Computed values

LAK on r2SCAN geometries predicts that GaSb (F-43m) with 6.25% of the Ga atoms replaced by Sn (1.1×10²¹ cm⁻³) (periodically repeated neutral impurity, at the pure host's r2SCAN+rVV10 lattice constants, SOC not included) (remark: the same calculation in HSE06 missed its lab check; the sampled k-points may miss some valleys) has an optical bandgap increase of the undoped host with as many excess electrons in a homogeneous neutralizing background of 0.605 eV, an optical effective mass for the same electron doping modelled by a uniform neutralising background instead of dopants of 0.211 m_e and an unscreened plasma frequency of the undoped host with the same number of electrons in a jellium background of 2.68 eV.